Formula, Space group, System, Functional, CBM depth below vacuum [eV]
RbB5O6(OH)4·2H2O, Aea2, "(100) surface, ending in H over O, O (out of O2H), OH (out of O2H), B, B and O, from the bulk band edges", r²SCAN+rVV10, 1.50